Simulation summary

Compound	Symmetry	System	Functional	Remark	Result
Hf2PtS6	P-3m1, No. 164	uniaxial ε_[11-20] = +2%, ε⊥ = 0	HSE06+D3	-	theoretical band gap 1.6 eV
CaAuAg3	I4mm, No. 107	-	HSE06	without LO-TO splitting	highest-frequency Γ mode without LO–TO splitting 165 1/cm
Sc2Ga3N5	Imm2, No. 44	-	PBEsol	-	lowest ω_opt(Γ) (< 0 if imaginary) 113.8 1/cm; average high-frequency dielectric constant 6.475; isotropic average of the lattice thermal conductivity tensor at room temperature 48.62 W/m·K; lattice thermal conductivity (κxx + κyy + κzz)/3 at room temperature with one isotope per element 50.66 W/m·K; directionally averaged long-wavelength refractive index 2.545
Cd5SSe4	I-4	-	Stillinger-Weber (force field)	without LO-TO splitting	highest-frequency Γ mode without LO–TO splitting 346 1/cm
CdRh2In	Fm-3m, No. 225	-	RPA@r2SCAN	-	formation energy -0.4 eV/atom
RuAl7	Cmmm, No. 65	-	HSE06	without LO-TO splitting	highest-frequency Γ mode without LO–TO splitting 372 1/cm
PbMoF6	R-3	-	PBEsol	doubtful	volume 19 A^3/atom
ScLu2AlO6	C2/m, No. 12	-	HSE06+BSE	-	index of refraction n at a wavelength of 589 nm accounting for electron-hole attraction 2.075
ZrTiNbN3	P3m1, No. 156	-	HSE06	-	electronic DOS in a window of about ±0.2 eV centered on the Fermi energy 0.317 states/eV per atom; modulus of rigidity (Hill average) 169.6 GPa; modulus of elasticity (Hill average) 428.8 GPa; second-order elastic constant C11 508.0 GPa; second-order elastic constant C12 165.4 GPa; second-order elastic constant C13 226.0 GPa
Sr2PdPtAs2	Pc, No. 7	-	PBEsol	-	electronic DOS in a window of about ±0.4 eV centered on the Fermi energy 0.411 states/eV per atom
CsMg2Cd2As3	Pmmm	-	PBEsol	-	formation energy -0.5 eV/atom
AlGaSb2O8	P2	-	r2SCAN	-	average high-frequency dielectric constant 3.954; directionally averaged long-wavelength refractive index 1.988
Mo2SnN	R3m, No. 160	-	HSE06	-	volume 15 A^3/atom
La2ZnSn	Pmm2, No. 25	-	r2SCAN	doubtful: two programs disagree under PBEsol	electronic DOS in a window of about ±0.2 eV centered on the Fermi energy 0.606 states/eV per atom
MgTiTeO6	P312	-	r2SCAN	-	lowest ω_opt(Γ) (< 0 if imaginary) 89.88 1/cm
Ti2CuGe	P4/mmm, No. 123	-	HSE06	-	volume 15 A^3/atom